First-principles data

Task: estimate the PW91 result for the (110) surface plane of zinc-blende AlP [#216] (5.8 Å slab) (remark: doubtful: it includes the strain energy of another functional's geometry).
Answer: surface energy 1.00 J/m^2

Q: What does HSE03 give for the (001) surface plane of clausthalite (PbSe) (15.3 Å slab)?
A: The calculated lowest direct band-gap energy E_dir is 0.974 eV.
Experimentally, bulk PbSe (rocksalt, Fm-3m) has a smallest direct gap of 0.29 eV (300 K).

Q: What does r2SCAN meta-GGA give for the (010) surface of YSc3InN5 [Imm2] (4.6 Å film) (remark: doubtful: it includes the strain energy of another functional's geometry)?
A: The surface energy is 1.09 J/m^2.

Q: What does PW91 give for Al3Ga2InAs5P [#8]?
A: The calculated energy gap is 1.05 eV.

Q: What does r2SCAN meta-GGA give for a neutral Ta-on-Ge antisite in Ta2SiGe [Pmm2] (32-atom cell)?
A: The average DOS within approximately ±0.4 eV of the Fermi level is 0.402 states/eV per atom.

Q: What does DFT (PBE) give for CdAg2Li [#225]?
A: The average DOS within approximately ±0.2 eV of the Fermi level is 0.299 states/eV per atom and the average Fermi velocity is 11.87 10⁵ m/s.

Q: What does r2SCAN meta-GGA give for the (010) surface of Sc2InN3 [Immm] (6.9 Å film)?
A: The VBM depth below vacuum is 4.12 eV.

Q: What does MACE-MPA-0 (machine-learned potential) give for a neutral H monovacancy (V_H) (site 1 of 2) in a sheet of ordered Mg0.5Zn0.5H2O2 (20-site supercell, all Δμ = 0 relative to the elemental phases)?
A: The formation energy E_f is 2.83 eV.

Task: estimate the MACE-MPA-0+D3(BJ) (machine-learned potential) result for Mg2TiSnO6 [R3].
Answer: cell volume per atom 11.0 Å³/atom

Task: estimate the DFT (PBEsol) result for ordered RhSi0.5Ge0.5 [#26].
Answer: cell volume per atom 14.1 Å³/atom

Task: estimate the DFT (PBE) result for the (100) surface plane of Cu2LaSi2 [#139] (8.2 Å slab).
Answer: average DOS within approximately ±0.2 eV of the Fermi level 0.461 states/eV per atom

Q: What does DFT (PBE) give for a neutral Ag monovacancy (V_Ag) (site 2 of 3) in Cu5Ag3O4 [#10] (supercell size: 24 atoms)?
A: The mean outward relaxation of the nearest neighbours around the defect is -0.182 Å and the greatest distance moved by any host atom is 0.184 Å.